| formula | space group | case | theory | remark | result |
|---|---|---|---|---|---|
| ZrTiAg8 | C2/m | - | DFT-LDA | doubtful: it includes the strain energy of another functional's geometry | formation enthalpy -0.03 eV/atom |
| KNa2YCl6 | R3 | -1.5% biaxial strain in the (0001) plane | HSE | - | lattice parameter a 7.047 Å; c lattice constant 19.80 Å; density 2.263 g cm⁻³; average nearest-neighbor distance ⟨dNN⟩ 2.710 Å; shortest bond length from Y to its first coordination sphere 2.643 Å; distance from Y to its farthest first-shell neighbor 2.645 Å |
| NbNi7 | P-6m2 | - | PBEsol+SOC | - | DOS within ~0.2 eV of EF 1.362 states/eV per atom |
| K2SiAsP | Ima2 | - | HSE | - | formation enthalpy -0.53 eV/atom |
| MnFe2SiGe | P2/m | - | HSE | - | DOS within ~0.4 eV of EF 0.350 states/eV per atom; spin polarization around the Fermi energy -26.69 %; max. atomic spin moment ms 3.933 Bohr magnetons |
| NaSbO3 | Cmcm | +1% uniaxial strain along [010] | GGA-PBEsol | - | strain energy 0.905 meV/atom; applied uniaxial stress (σ > 0 for tension) 2.575 GPa |
| HgAg4 | Immm | - | SevenNet-l3i5 (machine-learned potential) | without LO-TO splitting | top zone-centre optical mode 124 cm⁻¹ |
| CsAlSe2 | Immm | at 8 GPa | HSE | - | average volume per atom 26.2 Å³/atom |
| V5Se4 | I4/m | cell parameters taken from Ta5Se4 | DFT-LDA | - | DOS within ~0.2 eV of EF 0.957 states/eV per atom |
| ZnIn2GeO6 | P-3m1 | - | rev-vdW-DF2 | without LO-TO splitting | top zone-centre optical mode 641 cm⁻¹ |
| Sc7P3 | P6_3mc | - | GGA-PBEsol | - | DOS within ~0.4 eV of EF 0.996 states/eV per atom |
| Hf3Zr2MnGaSb2 | Amm2 | magnetic ordering: ferromagnetic | HSE03 | - | theoretical band gap 0.00 eV |
| In2AsPS6 | Pmmm | - | optPBE-vdW | - | electron band mass 0.63 m₀ |
| CsCuTlBi | R3m | - | MACE-MPA-0 (machine-learned potential) | - | GH 8.36 GPa; VRH-averaged elastic modulus E 21.72 GPa; C11 32.30 GPa; C12 14.67 GPa; C13 13.17 GPa; C33 20.72 GPa |
| K2NaNF6 | Fm-3m | - | SevenNet-0 (machine-learned potential) | - | longitudinal sound velocity vl (polycrystalline) 5.692 km s⁻¹; transverse elastic wave velocity in the polycrystal 3.191 km s⁻¹; θD from the mean sound velocity 441.3 K |
| Li2O8IBr | I-4m2 | - | DFT-LDA | doubtful: it includes the strain energy of another functional's geometry | formation enthalpy -0.52 eV/atom |